DFT results

r2SCAN run on lithium barium niobium oxide (LiBa₅Nb₄O₁₅) in R-3m, rhombohedral finished: minimum plasma energy over polarizations = 0.30 eV, principal plasma energy ratio ħω_p,mid/ħω_p,max = 1, α_sol (flat surface) = 82 %, visible light transmittance of a film 10 nm thick = 96 %, Q_LSP (−ε′/ε″) at 633 nm = 0.00, reflectivity at 633 nm = 10 %
r2SCAN run on scandium sulfide (Sc₅S₆) in C2/m, monoclinic finished: minimum plasma energy over polarizations = 3.76 eV, principal plasma energy ratio ħω_p,mid/ħω_p,max = 0.84, α_sol (flat surface) = 52 %, visible light transmittance of a film 10 nm thick = 88 %, Q_LSP (−ε′/ε″) at 633 nm = 0.02, reflectivity at 633 nm = 19 %
r2SCAN run on magnesium hafnium nitride (MgHf₄N₅) in I4/m, tetragonal finished: minimum plasma energy over polarizations = 5.31 eV, principal plasma energy ratio ħω_p,mid/ħω_p,max = 0.68, α_sol (flat surface) = 30 %, visible light transmittance of a film 10 nm thick = 61 %, Q_LSP (−ε′/ε″) at 633 nm = 1.94, reflectivity at 633 nm = 80 %
r2SCAN run on half-Heusler PtMgSb in F-43m, cubic finished: minimum plasma energy over polarizations = 6.27 eV, principal plasma energy ratio ħω_p,mid/ħω_p,max = 1, α_sol (flat surface) = 39 %, visible light transmittance of a film 10 nm thick = 74 %, Q_LSP (−ε′/ε″) at 633 nm = 1.04, reflectivity at 633 nm = 54 %
r²SCAN+rVV10 run on Ba₄SI₃ in R-3m, rhombohedral finished: minimum plasma energy over polarizations = 2.75 eV, principal plasma energy ratio ħω_p,mid/ħω_p,max = 1, α_sol (flat surface) = 46 %, visible light transmittance of a film 10 nm thick = 88 %, Q_LSP (−ε′/ε″) at 1550 nm = 3.17, reflectivity at 1550 nm = 89 %
r2SCAN run on magnesium zirconium nitride (MgZr₄N₅) in I4/m, tetragonal finished: minimum plasma energy over polarizations = 4.96 eV, principal plasma energy ratio ħω_p,mid/ħω_p,max = 0.68, α_sol (flat surface) = 34 %, visible light transmittance of a film 200 nm thick = 0.00 %, Q_LSP (−ε′/ε″) at 555 nm = 1.65, reflectivity at 555 nm = 70 %
r²SCAN+rVV10 run on yttrium sulfide (Y₃S₄) in C2/m, monoclinic finished: minimum plasma energy over polarizations = 2.22 eV, principal plasma energy ratio ħω_p,mid/ħω_p,max = 0.96, α_sol (flat surface) = 65 %, visible light transmittance of a film 10 nm thick = 89 %, Q_LSP (−ε′/ε″) at 633 nm = 0.00, reflectivity at 633 nm = 7 %
r2SCAN run on Ti5ON4 in Immm, wavelength: 633, thickness: 10 finished: minimum plasma energy over polarizations = 6.67 eV, principal plasma energy ratio ħω_p,mid/ħω_p,max = 0.91, reflectivity at 633 nm = 83 %, Q_LSP (−ε′/ε″) at 633 nm = 2.70, lightness in CIE L*a*b* colour space = 89, red–green coordinate a* = -1